Calculations on PbIrLaH2 [P63/mmc] with r²SCAN yield a ρ_calc of 10.97 g/cm^3, a cohesion energy of 4.30 eV/atom and a total DOS at the Fermi energy of 0.63 per eV per atom.

With r²SCAN, we obtain for Al2NaPS6 [I4/mcm] an E_form of -0.98 eV/atom.